r2SCAN gives the Cu_Ga–Si_As complex in GaAs (in the q = -1 charge state) a 3-atom average of the As net atomic charge (Bader) at 2.9 Å from the defect center of -0.60 e, a 2-atom average of the Ga net atomic charge (Bader) at 3.0 Å from the defect center of 0.49 e, a net atomic charge from Bader analysis for one Ga atom 3.1 Å from the center of the defect of 0.49 e, a 4-atom average of the Ga net atomic charge (Bader) at 4.2 Å from the defect center of 0.66 e, a net atomic charge from Bader analysis for one As atom 4.2 Å from the center of the defect of -0.67 e and a 2-atom average of the Ga net atomic charge (Bader) at 4.8 Å from the defect center of 0.65 e.